Simulation summary

| Crystal | Space group | Theory | Remark | Result |
|---|---|---|---|---|
| CdAlAsO | Pca21 | BLYP | - | electron effective mass m* 0.11 m_e |
| Zn4SSe2Te | No. 115 | GAM | doubtful | static dielectric constant κ 12.1 |